{"formula": "3R-MoSe2", "sg": "R3m, rhombohedral", "case": "substitutional Ta impurity at the Mo site", "xc": "DD-RSH-CAM", "(0/-1) defect level above the top of the valence band [eV]": 0.08, "(0/-1) defect level below the bottom of the conduction band [eV]": 1.29}
{"formula": "CuIn3P2Te2", "sg": "P-4m2, tetragonal", "case": "substitutional Mg impurity at the Cu site", "xc": "r2SCAN+rVV10 with HSE06 band edges", "(+1/0) defect level above the top of the valence band [eV]": 0.80, "(+1/0) defect level below the bottom of the conduction band [eV]": 0.01}
{"formula": "YVSeS3", "sg": "P-1", "xc": "HSE06", "computed single-layer band gap [eV]": 2.13}
{"formula": "cerium platinum boride CePt2B", "sg": "P6_222, hexagonal", "case": "(0001)-oriented surface, top layer half a layer of B, then CePt2", "xc": "r²SCAN", "directionally averaged tensile surface stress [N/m]": 0.2}